First-principles data

## amorphous InGaZnO4, O atom (of those within 4 Å) whose 1s level changes most at interstitial H (charge -1)
LAK ΔSCF on r2SCAN geometries results
remark: not checked against measurements; a learned potential made the glass; without the cell's charged background, about 0.2 eV higher per unit of positive charge; some sites aren't minima in HSE06; some sites include a lasting rearrangement of the glass; most sites probably have a lower form
ΔEB(O 1s) relative to the O average in the defect-free film (mean of the 5 sites coordinated to 2 In, 1 Ga and 1 Zn): -0.38 eV
average O 1s binding energy shift of the 3 O atoms coordinated by 3 In, with respect to the O average in the defect-free film: -0.89 eV
O 1s XPS binding energy shift from the oxygen average of the defect-free film, mean of the 3 sites coordinated to 1 In and 2 Ga: 0.46 eV
ΔEB(O 1s) relative to the O average in the defect-free film (mean of the 4 sites coordinated to 1 In, 1 Ga and 1 Zn): -0.41 eV
ΔEB(O 1s) relative to the O average in the defect-free film (mean of the 16 sites coordinated to 1 In, 1 Ga and 2 Zn): -0.06 eV